Crystal	Symmetry	Case	Functional	Result
CaYS2	#123	(1 1 0) face, 5.5 Å film	GGA-PBEsol	density of states N(E) averaged over approximately E_F ± 0.2 eV 0.339 states/eV per atom
MgZr3Pt2PdAl2	#38	(0 1 0) face, 12.4 Å film	r²SCAN	density of states N(E) averaged over approximately E_F ± 0.2 eV 0.680 states/eV per atom
SnTe2 (tin ditelluride)	#164	(0001) face, 22.8 Å film	LDA	density of states N(E) averaged over approximately E_F ± 0.2 eV 0.582 states/eV per atom
Y3PdAl5	#189	-	GGA-PBEsol	density of states N(E) averaged over approximately E_F ± 0.2 eV 0.319 states/eV per atom; Hill-averaged shear modulus G_H 62.53 GPa; aggregate Young's modulus Y (VRH) 152.2 GPa; C11 158.2 GPa; C12 52.22 GPa; C13 58.50 GPa